Computed values

With RPBE//r²SCAN+rVV10, we obtain for initially bare Si(100), with buckled dimers (p(2×2)), after adsorbing 13.5 I per nm² (1.18 nm² cell) (remark: a rebuilt layer, which a real surface needn't reach; r2SCAN+rVV10 missed its lab check on level shifts) a change in vacuum level on surface modification, aligned to the potential in the slab interior of 0.55 eV. With r2SCAN, we obtain for monoclinic (P21/c) HfO2 with Mg on 6.25% of the cation sites and W on 6.25% of the cation sites (stress-free, one quasi-random Hf28Mg2W2O64 cell) (remark: not checked against measurements) a mean high-frequency relative permittivity of 4.64. Calculations on the (Si_{C} + V_{C}) complex in diamond (carbon) (net spin 1 μB at charge -1 and 0 μB at charge -2) with r2SCAN (remark: such values missed their lab check) yield a reorganization energy in charge state -1, from the optimized geometry of charge state -2 of 0.04 eV, a Huang–Rhys factor for lattice relaxation after the charge-state change -2 → -1, evaluated in charge state -1 of 0.43, an effective vibrational energy ħΩ of the charge -1 state along the -1/-2 configuration coordinate of 93 meV, a reorganization energy in charge state -2, from the optimized geometry of charge state -1 of 0.05 eV, a Huang–Rhys factor for lattice relaxation after the charge-state change -1 → -2, evaluated in charge state -2 of 0.50 and an effective vibrational energy ħΩ of the charge -2 state along the -1/-2 configuration coordinate of 104 meV. Calculations on the gas-phase protolysis MgCp2 + HI → MgCpI + CpH with PBE0-D3(BJ)//ωB97X-D3(BJ) (remark: the same calculation in ωB97M-V missed its lab check on activation energies) yield an enthalpic barrier at 298 K from infinitely separated reactants along the singlet reaction path of 15.7 kJ mol⁻¹. With PW6B95-D3(BJ)//ωB97X-D3(BJ), we obtain for the reactant complex of the gas-phase abstraction Rh(Me-amd)(CO)2 + O → Rh(CH3NC(CH3)NCH2)(CO)2 + OH (triplet; Me-amd: N,N'-dimethylacetamidinate) (remark: not checked against measurements) a H_rel (298 K, separated reactants as zero) of -97.2 kJ mol⁻¹. Calculations on gallium-doped o-Hf0.75Zr0.25O2 (Pbcn), dopant content 6.25% of cation sites, compensating oxygen-vacancy content 1.56% of oxygen sites (stress-free, one quasi-random Hf23Zr7Ga2O63 cell) with PBEsol (remark: not checked against measurements) yield an energy referenced to the polar Pca21 structure of 67.4 meV per formula unit. Calculations on monolayer Ga2SeTe2 in the α-In2Se3 structure with atomic sequence Se–Ga–Te–Ga–Te from bottom to top (relaxed from a polar start, fourfold metal below and sixfold above) with PBEsol (remark: not checked against measurements; rough, as the gap is nearly or fully closed; another form is lower than the polar one) yield a VBM relative to the vacuum level above of -4.794 eV and a conduction-band minimum (CBM) measured from the upper-surface vacuum level of -4.954 eV. With DD-RSH-CAM, we obtain for the Zr_{Si} defect in tetragonal HfSiO4 (hafnium(IV) silicate) in I41/amd (remark: less sure for a partly filled d or f shell; the carriers may be the host's own; a charge may not be stable) a transition level ε(+4/+3) measured from the VBM of 1.75 eV, a transition level ε(+4/+3) measured down from the CBM of 7.15 eV, a transition level ε(−2/−4) measured from the VBM of 8.09 eV and a transition level ε(−2/−4) measured down from the CBM of 0.81 eV. Calculations on randomly placed V atoms on Rh sites in Rh in Fm-3m (12.0 per 100 lattice sites, atoms at rest, averaged over directions) with PBEsol + Kubo-Greenwood yield a ρ_res of 29.1 μΩ cm and a concentration-normalised residual resistivity of the defects of 2.4 μΩ cm per % of sites. With TASK, we obtain for a regular Si-Si bond with added Cl near the interface of Si4O5N2 on Si(001) (1.0 Å into the Si from interface 1) (remark: one site in one model; shallow levels aren't counted; the passivant doesn't stay bonded at the defect) a ground-state charge state in the p-type limit (EF at the Si VBM) of 1 e and a stable charge q with the Fermi energy at the bottom of the Si conduction band of -1 e. With r2SCAN, we obtain for an H that isn't a hydroxyl's at an O vacancy holding one H (charge 0; with one electron trapped on metals) in amorphous oxide of Ga and Zn in the atomic ratio 1:1 (remark: not checked against measurements; a learned potential made the glass; such forms are almost never the stable ones; some sites may ionize in a larger cell; some sites aren't minima in HSE06) a mean value of the isotropic ¹H hyperfine parameter over 33 sites of 66 MHz, a lowest ¹H Fermi contact hyperfine coupling among 33 sites of -29 MHz, a highest isotropic hyperfine constant a_iso of ¹H across 33 sites of 267 MHz, a SD (1σ) of ¹H a_iso over 33 sites of 66 MHz, a ¹H isotropic hyperfine interaction, mean for the 3 sites bonded to 1 Ga of 68 MHz and a ¹H isotropic hyperfine interaction, mean for the 9 sites bonded to 2 Ga of 66 MHz. With LAK on r²SCAN geometries, we obtain for an In atom (bonded to 5 O; 3.81 Å from the defect) at an O vacancy holding one H (charge +1; as H on metal; the missing O was bonded to 1 In and 2 Ga; nearest metals Ga at 1.9 Å, Ga at 1.9 Å, In at 2.4 Å, In at 3.4 Å and Ga at 3.5 Å) in amorphous oxide of In and Ga in the atomic ratio 1:1 (remark: such values missed their lab check, which had only other elements; a learned potential made the glass) a C_Q(¹¹⁵In) of 204 MHz. Calculations on the etch step (*Ge)GeF3 + HF(g) + HF(g) → *GeH + GeF4(g) + HF(g) (HF breaking the last Ge-Ge back bond, with a second HF as the proton's relay; once the site has reacted with 2 HF) on Ge(111), with one H on each top Ge atom (1.25 nm² cell) with transition-state theory on RPBE//r²SCAN+rVV10 (remark: r2SCAN+rVV10 missed its lab check on barriers; other bonds change too) yield a base-10 logarithm of the first-order rate constant in s⁻¹ for reaction of the adsorbed reactant at 25 °C of -26.8 and a base-10 logarithm of the first-order rate constant in s⁻¹ for reaction of the adsorbed reactant at 250 °C of -10.5. Calculations on an O atom (bonded to 2 Ga and 1 Zn; 3.74 Å from the defect) at an O vacancy (charge +2; the missing O was bonded to 2 Ga and 1 Zn; nearest metals Zn at 2.2 Å, In at 2.5 Å, Ga at 2.7 Å, Ga at 3.0 Å and Zn at 3.2 Å) in amorphous indium gallium zinc oxide with an atomic ratio of In:Ga:Zn = 2:3:1 with LAK on r²SCAN geometries (remark: such values missed their lab check; a learned potential made the glass) yield an electric quadrupole coupling constant C_Q of the O-17 nucleus of 5.31 MHz. With r²SCAN + T-matrix and Boltzmann transport, we obtain for the Zn_{i} defect in cubic BN (boron nitride) in F-43m (neutral, 1e20 defects/cm³) (remark: this method missed its lab check) a 200 K lattice thermal conductivity of 316 W/m-K, a 400 K lattice thermal conductivity of 200 W/m-K and a 600 K lattice thermal conductivity of 181 W/m-K. With HSE06 on r²SCAN geometries, we obtain for a Zn atom (bonded to 4 O; 3.83 Å from the defect) at an O vacancy (charge 0; the missing O was bonded to 1 In and 3 Zn; nearest metals In at 1.7 Å, Zn at 1.8 Å, Zn at 2.1 Å, Zn at 2.5 Å and In at 3.3 Å) in amorphous In-Zn oxide (In:Zn = 1:3) (remark: such values missed their lab check; a learned potential made the glass; it may ionize in a larger cell) a ⁶⁷Zn NQCC (C_Q) of 15.4 MHz. Calculations on gaseous SnMe3(NMe2) (name: (dimethylamido)trimethyltin) with binary-encounter-Bethe (BEB) theory on G0W0 levels//ωB97X-D3(BJ) (remark: not checked against measurements) yield a Maxwellian EII rate coefficient at kT_e = 2 eV of 7.7e-16 m³/s, a Maxwellian EII rate coefficient at kT_e = 3 eV of 5.5e-15 m³/s, a Maxwellian EII rate coefficient at kT_e = 5 eV of 3.3e-14 m³/s and a Maxwellian EII rate coefficient at kT_e = 10 eV of 1.7e-13 m³/s. Calculations on Br hopping between interstitial positions in cubic Ni3Al (trinickel aluminide) in Pm-3m (on the way Br takes a site of Ni and pushes that atom out, under 1 bar of Br2, as if the solution stayed dilute and no compound formed) with r²SCAN+rVV10 + harmonic transition-state theory on rescaled r²SCAN geometries and vibrations (remark: not checked against measurements; run without spin, though r2SCAN would give the crystal moments; the small cell strains the interstitial, raising its energy; the small cell strains the saddle, raising its energy) yield a log10 P (permeability in atoms/m/s, T = 100 °C) of -70.8, a log10 P (permeability in atoms/m/s, T = 400 °C) of -31.5 and a log10 P (permeability in atoms/m/s, T = 800 °C) of -13.3. Calculations on the (H_{i} + O_{i}) complex in monoclinic hafnium(IV) oxide in P21/c (net spin 1 μB at charge -2 and 0 μB at charge -3, in a metastable form at charge -2) with HSE06 (remark: one charge is never the lowest (negative U); the pair isn't bound at some charges; such energies were too low in their lab check) yield an Eem for electron capture at q = -2 (vertical, if radiative) of 0.83 eV and an E_abs for electron photoemission to the conduction band from q = -3 (vertical) of 4.43 eV. Calculations on the sublimation Ti2(dmae)4(C2H4O2)2(s) → Ti2(dmae)4(C2H4O2)2(g) (C2H4O2 has SMILES [O-]CC[O-]) (molecular crystal, space group P-1, 1 formula unit per primitive cell) with PBE0-D4//rev-vdW-DF2 (remark: the same calculation in rev-vdW-DF2 missed its lab check on differences between like compounds) yield a ΔE_sub (static, no vibrations) of 142.5 kJ mol⁻¹, a heat of sublimation at 298 K of 137.9 kJ mol⁻¹ and a ΔE_disp (D4 part of the static sublimation energy) of 157.8 kJ mol⁻¹. With r²SCAN+rVV10, we obtain for a 3-atom Ti cluster on β-Si3N4(10-10) with 4.5 NH2 and 4.5 NH per nm² (lowest flat-lying form) (remark: may include a change of the surface itself; the flat form isn't level) a minimum Ti–Ti distance within the cluster of 2.38 angstrom, a shortest bond length to surface N of 2.13 angstrom, a net Bader charge of the cluster of 1.37 e, a net Hirshfeld spin moment of the cluster of 3.8 μ_B and a cluster adhesion energy referenced to the unrelaxed gas-phase cluster in its supported shape (positive means bound) of 4.25 eV. Calculations on Li on Ga's site next to Mn on Ga's site in wurtzite GaN in P63mc (charge 0, Cs symmetry, local vibrational mode: the 3rd highest of 7, mostly of atoms other than the defect's Li, in a phonon gap) with HSE06 at r²SCAN's lattice (remark: its lab check passed, but had no case like this) yield a harmonic vibrational frequency of 486 cm-1. Calculations on one He atom in In2O3 in non-crystalline form (at one cell's lowest site, centred 2.6 Å from the nearest atom of the undisturbed glass, closest contact He to O 2.62 Å) with rev-vdW-DF2 on r²SCAN+rVV10 geometries (remark: not checked against measurements; a learned potential made the glass) yield a ΔE_sol (free gas → dissolved state, negative if exothermic) of 0.12 eV. Calculations on MoS2 (2H polytype, P63/mmc) containing 5.8×10²⁰ As atoms per cm³ on 1.56% of its S lattice sites (bulk layered crystal, periodic array of neutral dopants, at the undoped r2SCAN+rVV10 lattice, no spin-orbit coupling) with TASK on r²SCAN+rVV10 geometries (remark: not checked against measurements) yield a band velocity at EF normalised to the undoped value after correction for band folding by the dopant array of 0.96, a spectral weight retained by the unfolded band at EF of 88 %, a proportion of the band's wavefunction weight on As sites at E = EF of 2.9 % and a fraction of the band on the replaced host atom prior to doping, at the Fermi surface of 0.5 %. With PBEsol (partly with r²SCAN force constants) + T-matrix and Boltzmann transport, we obtain for interstitial Fe in ZnInGaO4 in R3m (ordered model, charge +3, 5 unpaired electrons, no free-carrier scattering, 1e20 defects/cm³) (remark: the same calculation in r2SCAN missed its lab check on dopants that give free carriers; the defect's scattering is probably a little low; leaves out scattering by the defect's spin or reorientation; the real, disordered material conducts heat much less well) an average defect scattering rate of 0.5 THz phonons from the force-constant difference alone of 0.081 ns⁻¹. Calculations on the wet-etch step in which H3PO4 in water breaks the Sc-O bond of the Sc2O3 cluster model ScF2(H2O)-OSc(OH)2(H2O) (3 further explicit waters, etchant at 1 mol/L, a path on which the metal first binds the new group) with r²SCAN-D4/SMD//B3LYP-D4 (remark: this method missed its lab check; the metal has fewer neighbors than in many solids, so may react far more easily than its film; the metal may hold too few waters; ωB97M-V's barriers on metals are below measured ones; forms with a further bridge, which can be much lower, were left out) yield a Gibbs free energy barrier at 25 °C (largest rise from the reactants or any preceding minimum) of 39.3 kJ mol⁻¹ and a lg(k/s⁻¹) per bond from Eyring theory at 25 °C and c(etchant) = 1 mol/L of 5.9. With optB88-vdW//rev-vdW-DF2, we obtain for CHCHCC(O)CH2CH2CC on Ir(100) (remark: the same calculation in rev-vdW-DF2 missed its lab check) a formation energy relative to CH4(g), H2O(g) and H2(g) of 6.60 eV. Calculations on the reaction Ga* + 3 F* + Si(CH3)3(OCH3)(g) → Ga vacancy + GaF2(OCH3)(g) + SiF(CH3)3(g) at a top Ga atom (originally bonded to 6 F) on sixfold-coordinated site on GaF3(01-12) (2.01 nm² cell) with ωB97M-V//r²SCAN+rVV10 (remark: r2SCAN+rVV10 missed its lab check on which materials etch) yield an overall reaction energy, normalized per atom removed of 4.08 eV. Calculations on F on O's site next to a vacancy of O in rutile TiO2 in P42/mnm (charge +3) with r2SCAN (remark: such values missed their lab check) yield an initial-state shift in O 1s core-electron binding energy (ΔCEBE) from its perfect-crystal value, for a single atom 3.3 Å from the defect center of -0.01 eV, an initial-state shift in O 1s core-electron binding energy (ΔCEBE) from its perfect-crystal value, for a single atom 3.4 Å from the defect center of -0.01 eV, an initial-state O 1s ΔBE referenced to the defect-free host (1 atom, distance to defect center 3.7 Å, algebraic minimum over 2 nonequivalent sites at that distance) of -0.08 eV, an initial-state O 1s core-level shift (CLS, binding-energy scale) from pristine bulk for one atom in the shell 3.7 Å from the defect center, higher in value of the shell's 2 site classes of 0.00 eV, an initial-state shift in O 1s core-electron binding energy (ΔCEBE) from its perfect-crystal value, for a single atom 4.0 Å from the defect center of -0.02 eV and an initial-state shift in O 1s core-electron binding energy (ΔCEBE) from its perfect-crystal value, for a single atom 4.4 Å from the defect center of 0.46 eV. With PBEsol on rescaled r²SCAN geometries, we obtain for a free-standing [111] NW (diameter 0.57 nm) of cubic OsAl in Pm-3m (10 atoms per repeat, as Al5Os5) (remark: not checked against measurements; partly reconstructed from the ideal cut) an excess energy with respect to bulk at 0 K of 1.671 eV atom⁻¹ and an excess energy normalized by the nominal surface area at 0 K of 2.86 J/m2. With r²SCAN+rVV10, we obtain for the reaction O-WCl4* + BEt3 → O-WEtCl3* + BEt2Cl (ligand swap with a co-reactant; following O-H* + WCl5 → O-WCl4* + HCl; the grafted W is bonded to one O and one OH of the surface) on hydroxylated (101) surface of α-cristobalite SiO2, 4.9 OH nm⁻², all single silanols (1.63 nm² cell) (remark: the reference surface relaxed to a lower form) a change in activation energy on including ZPE, with the adsorbed state as the initial state of -0.05 eV, a zero-point vibrational energy (ZPVE) correction to the TS energy, relative to the separated reactants of -0.05 eV, a zero-point correction to E_ads before reaction of 0.00 eV and a ZPE correction to the reaction energy, separated reactants → separated products of -0.03 eV. Calculations on the SiBr3CH3* → SiBr2CH3* + Br* step on ZrSi2(021) with Si termination and axes c < a < b with r²SCAN+rVV10//rev-vdW-DF2 (remark: not checked against measurements) yield a reaction energy E_rxn, non-interacting separate adsorbates of -1.86 eV.